{"compound": "bare RuO2(110)", "system": "ordered monolayer of the thiol C8H18S (R-SH → RS* + H*, R = octyl, H* on a surface anion), 3.4 molecules per nm², 2 per cell", "method": "rev-vdW-DF2", "remark": "r2SCAN+rVV10's magnetism here may be an artefact; without spin, though the layer may be magnetic", "tail gauche bond count [per cell]": 0, "average number of bonds anchoring the adsorbate to the surface [per molecule]": 1, "average S–Ru bond length (molecule–surface) [Å]": 2.32}
{"compound": "clean Ir(111)", "system": "ordered monolayer of the carboxylic acid C11H5F17O2 (R-COOH → RCOO* + ½ H2, R = 1H,1H,2H,2H-perfluorodecyl), 3.14 molecules per nm², 2 per cell", "method": "rev-vdW-DF2", "tail gauche bond count [per cell]": 0, "average number of bonds anchoring the adsorbate to the surface [per molecule]": 2, "average O–Ir bond length (molecule–surface) [Å]": 2.11}
{"compound": "clean Ni(111)", "system": "ordered monolayer of the thiol C10H5F17S (R-SH → RS* + ½ H2, R = 1H,1H,2H,2H-perfluorodecyl), 2.4 molecules per nm², 1 per cell", "method": "rev-vdW-DF2", "tail gauche bond count [per cell]": 0, "average number of bonds anchoring the adsorbate to the surface [per molecule]": 3, "average S–Ni bond length (molecule–surface) [Å]": 2.18}
{"compound": "clean GaN(10-10)", "system": "ordered monolayer of the amine C10H6F17N (R-NH2 → RNH2*, R = 1H,1H,2H,2H-perfluorodecyl), 3.04 molecules per nm², 1 per cell", "method": "rev-vdW-DF2", "remark": "protons moved, so the layer isn't quite the equation's product", "tail gauche bond count [per cell]": 1, "average number of bonds anchoring the adsorbate to the surface [per molecule]": 1, "N(molecule)–Ga(surface) bond length [Å]": 1.89}
{"compound": "clean Ag(111)", "system": "ordered monolayer of the amine C4H11N (R-NH2 → RNH2*, R = butyl), 3.97 molecules per nm², 2 per cell", "method": "rev-vdW-DF2", "remark": "not every molecule is bonded to the surface", "tail gauche bond count [per cell]": 0, "average number of bonds anchoring the adsorbate to the surface [per molecule]": 0.5, "N(molecule)–Ag(surface) bond length [Å]": 2.38}
{"compound": "bare hexagonal La2O3(0001)", "system": "ordered monolayer of the phosphonic acid C8H19O3P (R-PO(OH)2 → RPO3H* + H*, R = octyl, H* on a surface anion), 4.99 molecules per nm², 2 per cell", "method": "rev-vdW-DF2", "remark": "protons moved, so the layer isn't quite the equation's product; includes a rearrangement of the surface", "tail gauche bond count [per cell]": 0, "average number of bonds anchoring the adsorbate to the surface [per molecule]": 5, "average O–La bond length (molecule–surface) [Å]": 2.68}
{"compound": "clean Ru(0001)", "system": "ordered monolayer of the carboxylic acid C12H22O2 (R-COOH → RCOO* + ½ H2, R = undec-10-enyl), 4.54 molecules per nm², 2 per cell", "method": "rev-vdW-DF2", "tail gauche bond count [per cell]": 0, "average number of bonds anchoring the adsorbate to the surface [per molecule]": 2, "average O–Ru bond length (molecule–surface) [Å]": 2.10}
{"compound": "clean rutile SnO₂(110)", "system": "ordered monolayer of the phosphonic acid C6H6F9O3P (R-PO(OH)2 → RPO3H* + H*, R = 1H,1H,2H,2H-perfluorohexyl, H* on a surface anion), 1.86 molecules per nm², 2 per cell", "method": "rev-vdW-DF2", "remark": "sensitive to the slab's thickness; protons moved, so the layer isn't quite the equation's product", "tail gauche bond count [per cell]": 1, "average number of bonds anchoring the adsorbate to the surface [per molecule]": 2, "average O–Sn bond length (molecule–surface) [Å]": 2.06}
{"compound": "hydroxylated monoclinic HfO2(-111), with 2.3 terminal OH and 2.3 bridging OH per nm²", "system": "ordered monolayer of the aminosilane C12H29NSi (O-H* + R-SiMe2(NMe2) → O-SiMe2R* + HNMe2, R = octyl), 2.29 molecules per nm², 1 per cell", "method": "rev-vdW-DF2", "tail gauche bond count [per cell]": 0, "average number of bonds anchoring the adsorbate to the surface [per molecule]": 1, "Si(molecule)–O(surface) bond length [Å]": 1.66}
{"compound": "clean Co(0001)", "system": "ordered monolayer of the alkyne C20H38 (R-C≡CH → RCC* + ½ H2, R = octadecyl), 4.76 molecules per nm², 1 per cell", "method": "rev-vdW-DF2", "tail gauche bond count [per cell]": 0, "average number of bonds anchoring the adsorbate to the surface [per molecule]": 6, "average C–Co bond length (molecule–surface) [Å]": 2.00}
{"compound": "4H-SiC(0001), with one OH on each top Si atom", "system": "ordered monolayer of the aminosilane C8H21NSi (O-H* + R-SiMe2(NMe2) → O-SiMe2R* + HNMe2, R = butyl), 3.05 molecules per nm², 1 per cell", "method": "rev-vdW-DF2", "remark": "on the hexagonally stacked one of this polytype's two terraces; the reference surface relaxed to a lower form", "tail gauche bond count [per cell]": 0, "average number of bonds anchoring the adsorbate to the surface [per molecule]": 1, "Si(molecule)–O(surface) bond length [Å]": 1.70}
{"compound": "bare WC(0001), ending in W", "system": "ordered monolayer of the phosphonic acid C8H19O3P (R-PO(OH)2 → RPO3H* + ½ H2, R = octyl), 4.55 molecules per nm², 1 per cell", "method": "rev-vdW-DF2", "tail gauche bond count [per cell]": 0, "average number of bonds anchoring the adsorbate to the surface [per molecule]": 3, "average O–W bond length (molecule–surface) [Å]": 2.25}
{"compound": "bare rutile GeO2(110)", "system": "ordered monolayer of the alcohol C8H18O (R-OH → RO* + H*, R = octyl, H* on a surface anion), 3.74 molecules per nm², 2 per cell", "method": "rev-vdW-DF2", "remark": "sensitive to the slab's thickness; protons moved, so the layer isn't quite the equation's product", "tail gauche bond count [per cell]": 0, "average number of bonds anchoring the adsorbate to the surface [per molecule]": 1, "average O–Ge bond length (molecule–surface) [Å]": 1.97}
{"compound": "bare AlN(10-10)", "system": "ordered monolayer of the thiol C11H25NS (R-SH → RS* + H*, R = 11-aminoundecyl, H* on a surface anion), 4.32 molecules per nm², 2 per cell", "method": "rev-vdW-DF2", "tail gauche bond count [per cell]": 0, "average number of bonds anchoring the adsorbate to the surface [per molecule]": 1.5, "average S–Al bond length (molecule–surface) [Å]": 2.39}
{"compound": "bare (001)-oriented monoclinic ZrO₂ surface", "system": "ordered monolayer of the sulfonic acid C10H5F17O3S (R-SO3H → RSO3* + H*, R = 1H,1H,2H,2H-perfluorodecyl, H* on a surface anion), 2.48 molecules per nm², 2 per cell", "method": "rev-vdW-DF2", "remark": "includes a rearrangement of the surface", "tail gauche bond count [per cell]": 0, "average number of bonds anchoring the adsorbate to the surface [per molecule]": 2, "average O–Zr bond length (molecule–surface) [Å]": 2.25}
{"compound": "clean Al(111)", "system": "ordered monolayer of the sulfonic acid C18H38O3S (R-SO3H → RSO3* + ½ H2, R = octadecyl), 4.84 molecules per nm², 1 per cell", "method": "rev-vdW-DF2", "tail gauche bond count [per cell]": 0, "average number of bonds anchoring the adsorbate to the surface [per molecule]": 2, "average O–Al bond length (molecule–surface) [Å]": 1.98}
{"compound": "bare tetragonal SrTiO3(001), TiO2-ended", "system": "ordered monolayer of the phosphonic acid C18H39O3P (R-PO(OH)2 → RPO3H* + H*, R = octadecyl, H* on a surface anion), 4.95 molecules per nm², 3 per cell", "method": "rev-vdW-DF2", "tail gauche bond count [per cell]": 0, "average number of bonds anchoring the adsorbate to the surface [per molecule]": 1.33, "average O–Ti bond length (molecule–surface) [Å]": 2.00}
{"compound": "clean MgO(100)", "system": "ordered monolayer of the sulfonic acid C8H18O3S (R-SO3H → RSO3* + H*, R = octyl, H* on a surface anion), 3.25 molecules per nm², 2 per cell", "method": "rev-vdW-DF2", "tail gauche bond count [per cell]": 0, "average number of bonds anchoring the adsorbate to the surface [per molecule]": 2.5, "average O–Mg bond length (molecule–surface) [Å]": 2.17}
{"compound": "clean Pt(111)", "system": "ordered monolayer of the carboxylic acid C13H23F3O2 (R-COOH → RCOO* + ½ H2, R = 12,12,12-trifluorododecyl), 5 molecules per nm², 1 per cell", "method": "rev-vdW-DF2", "tail gauche bond count [per cell]": 0, "average number of bonds anchoring the adsorbate to the surface [per molecule]": 2, "average O–Pt bond length (molecule–surface) [Å]": 2.12}